Simulation summary

## an O vacancy with added 2 H near the interface of amorphous Al2O3 on amorphous InGaZn4O7, 6.4 Å into the amorphous InGaZn4O7 from interface 1
r2SCAN meta-GGA results
remark: one site in one model; a lower structure may be missing; the passivant doesn't stay bonded at the defect; includes a wider rearrangement of the stack; not checked against measurements
passivation reaction energy referenced to H<sub>2</sub> molecules, with the Fermi level at mid-gap of amorphous InGaZn<sub>4</sub>O<sub>7</sub> (negative = exothermic): -2.46 eV

## disordered RuO2 layer on Ru(0001), with 3.8 OH per nm² (a model of ruthenium's native oxide), reaction [C2H3O2]* + Ru(tmm)(CO)3 → [C2H3O2]Ru(tmm)(CO)2* + CO (Ru(tmm)(CO)3 = tricarbonyl(trimethylenemethane)ruthenium) at a full inhibitor layer of acetic acid (bound by AcOH + OH* → C2H3O2* + H2O; 3.8 per nm²), less one molecule per cell,, 1.57 nm² cell
r2SCAN+rVV10 results
remark: an unconfirmed saddle; one patch of a glass that a learned potential made; the reference layer relaxed to a lower form
QTAIM charge of the reacting O atom at the transition state: -1.21 e
QTAIM charge of the reacting Ru atom at the transition state: 0.90 e
QTAIM charge of the reacting C atom at the transition state: 1.16 e

## bond scission in a free SiF(NH<sub>2</sub>)<sub>3</sub> molecule to form SiF(NH<sub>2</sub>)<sub>2</sub> and NH<sub>2</sub>
CCSD(T)//ωB97X-D3(BJ) results
remark: not checked against measurements
bond dissociation energy at 0 K: 4.92 eV

## (101) surface of α-cristobalite SiO<sub>2</sub> with 4.9 Q³ silanols/nm², band of the Si-O stretch of OH bonded to Si (the lower in wavenumber of 2 such; one mode per cell) at the reacting site after the step O-SiH3* + H2O → O-SiH2(OH)* + H2 (earlier: SiH3(NiPr2) binds at O-H and loses NiPr2 as HNiPr2), 1.6 nm² per periodic cell
rev-vdW-DF2 results
remark: not checked against measurements; the product may have lower forms
infrared intensity I<sub>⊥</sub> (per cell, field perpendicular to the surface plane): 3.5 km/mol

## reaction TiCpCl2* → TiCl2* + (Cp)* on N/Ti-terminated TiN(100)
rev-vdW-DF2 results
remark: this method missed its lab check; DFT didn't follow the whole path
E<sub>a</sub> from the adsorbed reactant: 1.23 eV

## N at the coincidence interface of Mo(110) with N-terminated WC-type TaN(0001), minimum-energy interstitial site, 1 solute atom/1.05 nm², supercell matching 15:14 surface cells, rotation θ = 0.4°, ε(TaN) = 1.4%, -0.7%
r2SCAN meta-GGA results
remark: not checked against measurements; an idealized interface, with no sites tried inside the TaN
ΔE<sub>seg</sub> from a bulk Mo interstitial site (negative = attractive): -2.15 eV

## OH⁻ + MnO(OH) fragmentation channel in DEA to gaseous MnO(OH)<sub>2</sub>
PBE0-D3(BJ)//ωB97X-D3(BJ) results
remark: not checked against measurements
0 K thermochemical threshold energy: 1.56 eV

## clean NiSi(010) (Pnma setting, b the shortest axis), surface Si atom (bonded to 4 Ni and Si, and to O of the adsorbate; 0.1 Å above the adsorbate-free surface's top heavy atom) beside reacted SOCl2 (split into OS (on Ni and Si) and 2 × Cl (on Si)), adsorption density 0.89 nm⁻²
r2SCAN on r2SCAN+rVV10 geometries results
remark: the thin slab distorts; the surface is metastable, as it has a lower form; other products may be lower
Q<sub>Bader</sub> of Si (ground state): 1.04 e
Bader charge on core-ionised Si, counting the hole's positive charge: 0.40 e

## interstitial H defect in the near-interface region of model 2 of the SiO<sub>2</sub>/Si(001) stack, 0.1 Å into the Si from interface 2, bonded to 2 Si at charge +1, bonded to 1 Si at charge -1
HISS results
remark: one site in one model; the same calculation in HSE06 missed its lab check
effective correlation energy U for defect charge q = 0: 0.78 eV

## anatase TiO<sub>2</sub>:Ge (7 Ge_Ti per 8 f.u.), one SQS realization, zero-stress geometry, s.g. P-42m, axes in the parent anatase setting with a ≤ b
PBEsol on r2SCAN+rVV10 geometries results
remark: not checked against measurements
average Born effective charge of Ge along the a axis: 4.33 e
bb component of the Born effective charge tensor averaged over Ge sites: 4.33 e
avg. Ge Born effective charge (BEC, cc component): 4.08 e
average Born effective charge of Ti along the a axis: 5.06 e
bb component of the Born effective charge tensor averaged over Ti sites: 5.06 e
avg. Ti Born effective charge (BEC, cc component): 4.47 e

## reaction H<sub>2</sub>O + SiH<sub>3</sub>(GeH<sub>3</sub>) → SiH<sub>3</sub>(OH) + GeH<sub>4</sub> in aqueous solution, purely implicit solvation in pure water, undissociated molecules at 1 M
DLPNO-CCSD(T)/CBS//B3LYP-D4 plus ωB97M-V/SMD solvation results
remark: checked against only a few measurements
Δ<sub>r</sub>G(25 °C): -63.8 kJ mol⁻¹

## gas-phase reaction Ga(NiPr2)3 → Ga(NiPr2)2 + NiPr2
a collision-limit estimate on r2SCAN-D4//PBE0-D3(BJ) results
remark: not checked against measurements
upper-bound log10 k(p→∞) at 200 °C, with k in s⁻¹: -5.6
upper-bound log10 k(p→∞) at 300 °C, with k in s⁻¹: -0.9
upper-bound log10 k(p→∞) at 400 °C, with k in s⁻¹: 2.5

## V_O defect in the interface region of a-HfO<sub>2</sub> on a-In<sub>3</sub>GaZn<sub>2</sub>O<sub>8</sub>, 2.0 Å into the amorphous HfO2 from interface 1, total charge +2, reaction: H in the O vacancy + H on a nearby anion → the vacancy + H2
r2SCAN + transition-state theory with a kT/h prefactor results
remark: one path at one site in one model; not checked against measurements
log10(k<sub>forward</sub> [s⁻¹]), ZPE included, at 125 °C: 7.7
log10(k<sub>forward</sub> [s⁻¹]), ZPE included, at 400 °C: 10.1
log10 k<sub>r</sub> (s⁻¹, ZPE-corrected, T = 125 °C): 10.2
log10 k<sub>r</sub> (s⁻¹, ZPE-corrected, T = 400 °C): 11.5

## NiAl (Pm-3m), tungsten diffusing by the vacancy mechanism, substituting for Al, as a complex with a vacant Al site
RPBE on r2SCAN geometries results
remark: the same calculation in r2SCAN missed its lab check
Q at fixed vacancy concentration: 2.13 eV

## the gas-phase dissociation Co(SiCl3)(CO)⁺ (rearranged) → Co(CO) + SiCl3⁺
ωB97M-V//ωB97X-D3(BJ) results
remark: not checked against measurements; spin-contaminated
dissociation energy at 0 K: 3.31 eV

## polar o-ZrO<sub>2</sub> co-doped on the cation sublattice with Y (12.5%) and Nb (12.5%), stress-free, one Zr<sub>24</sub>Y<sub>4</sub>Nb<sub>4</sub>O<sub>64</sub> SQS, homogeneous ferroelectric reversal, oxygen shifting across the cation planes via the Pbcm phase
DFT (PBEsol) results
remark: not checked against measurements
ΔE<sub>sw</sub> (switching barrier): 120.0 meV per formula unit
ΔE between final and initial polarization states, E<sub>final</sub> − E<sub>initial</sub>, with dopants kept on their original sites: 0.5 meV per formula unit
spontaneous polarization P<sub>s</sub> (half the switched charge along c): 66.8 μC cm⁻²